First-principles data

bare C54-phase TiSi2(001), Br atom (bonded to 2 Ti of the surface) of adsorbed atomic Br, coverage 0.64 per nm² by r2SCAN ΔSCF on r2SCAN+rVV10 geometries (remark: its lab check passed, but had no case like this; the thin slab distorts; the surface is metastable, as it has a lower form; includes a rearrangement of the slab; a bond of the surface opens) → Br 3d5/2 core-level binding energy relative to E_F (calibrated against one experimental peak) 69.10 eV
Mo(110) (clean surface), Br atom (bonded to 3 Mo of the surface) of adsorbed atomic Br, coverage 0.89 per nm² by RPBE ΔSCF on r2SCAN+rVV10 geometries → Br 3d5/2 core-level binding energy relative to E_F (calibrated against one experimental peak) 69.75 eV
Si3N4 with an overlayer of SiO2, added Br atom (bonded to 1 Si at 2.19 Å; 1.0 Å into the amorphous SiO2 from the interface) at a Si dangling bond (backed by two N and one O) with added Br (charge 0; 0.2 Å into the amorphous SiO2 from the interface) in a stack by HSE06 ΔSCF (remark: atoms' shifts narrowly missed their lab check; one small model of the interface) → Br 3d5/2 core-level binding energy referenced to the a-Si3N4 VBM (calibrated against one experimental line) 67.83 eV
OH-terminated bixbyite In2O3(111) with a bridging OH density of 3.4 nm⁻², Br atom (bonded to In of the surface; accepting an H bond from O) of reacted HBr (split into Br (on In) and H (on O)), coverage 0.56 per nm² by PBEsol ΔSCF on r2SCAN+rVV10 geometries (remark: its lab check passed, but had no case like this; other products may be lower) → Br 3d5/2 BE (vs. E_vac of the adsorbate-free surface, one-point calibration to experiment) 73.05 eV
Ir(111) (clean surface), Br atom (bonded to Ti) of intact adsorbed TiBr4, coverage 0.98 per nm² by RPBE ΔSCF on r2SCAN+rVV10 geometries (remark: its lab check passed, but had no case like this) → Br 3d5/2 core-level binding energy relative to E_F (calibrated against one experimental peak) 68.20 eV
hydroxylated m-HfO2(-111) with terminal and bridging OH coverages of 2.3 and 2.3 nm⁻², Br atom (bonded to Hf of the surface; accepting an H bond from O) of reacted SiBr4 (split into Br3Si (on Hf and O) and Br (on Hf)), coverage 0.76 per nm² by HSE06 ΔSCF on r2SCAN+rVV10 geometries (remark: its lab check passed, but had no case like this; other products may be lower) → Br 3d5/2 BE (vs. E_vac of the adsorbate-free surface, one-point calibration to experiment) 72.98 eV
bare TiO2 anatase (101) surface, Br atom (bonded to H, and to Ti of the surface) of intact adsorbed HBr, coverage 0.86 per nm² by r2SCAN ΔSCF on r2SCAN+rVV10 geometries (remark: its lab check passed, but had no case like this; at best metastable, as a reacted form is lower) → Br 3d5/2 BE (vs. E_vac of the adsorbate-free surface, one-point calibration to experiment) 76.78 eV
α-cristobalite SiO2(101) with 4.9 single silanols per nm², Br atom (in BrHOSb; bonded to Sb) of the adsorbed product of the step O-SbBr2* + H2O → O-SbBr(OH)* + HBr (earlier: SbBr3 binds at O-H and loses Br as HBr), coverage 0.61 per nm² by PBEsol ΔSCF on r2SCAN+rVV10 geometries (remark: its lab check passed, but had no case like this; the product may have lower forms; less sure, as electrons probably drifted into a level that the hole pulls down) → Br 3d5/2 BE (vs. E_vac of the adsorbate-free surface, one-point calibration to experiment) 75.73 eV
(2×1)-reconstructed Ge(100) surface with one Ge–OH and one Ge–H per dimer, all Ge–OH on the same side of the row, Br atom (no bond to the surface; accepting 2 H bonds from O) of reacted HBr (split into Br (with no bond to the surface) and H (on O)), coverage 0.78 per nm² by PBEsol ΔSCF on r2SCAN+rVV10 geometries (remark: its lab check passed, but had no case like this; other products may be lower) → Br 3d5/2 BE (vs. E_vac of the adsorbate-free surface, one-point calibration to experiment) 72.51 eV